{"formula": "AuCu3-type ThSn3", "xc": "r²SCAN", "K0 [GPa]": 74}
{"formula": "tetragonal NaLaFeN2", "sg": "I4mm", "xc": "r²SCAN", "volumetric mass density [g/cm^3]": 4.80, "formation energy ΔEcp relative to the most competing phases [meV/atom]": 283, "cohesive energy of the solid [eV per atom]": 4.38, "density of states at the Fermi level [per eV per atom]": 0.40}